Q: What does EAM (force field) give for Pd4AuCu (P4/mmm, no. 123)?
A: The lowest optical phonon at the zone centre (negative if imaginary) is 59.64 cm⁻¹.

Q: What does DFT (r2SCAN) give for Pb8S5Se3 (P1, no. 1)?
A: The computed widest gap near the Fermi level is 0.666 eV and the computed gap between filled and empty levels is 0.666 eV.

Q: What does r2SCAN+rVV10 give for MgInAl (P4/nmm)?
A: The density of states within about 0.2 eV of the Fermi level is 0.447 states/eV per atom.

Task: estimate the AM05 result for Sc2Ir (Fd-3m, no. 227).
Answer: density of states within about 0.4 eV of the Fermi level 0.813 states/eV per atom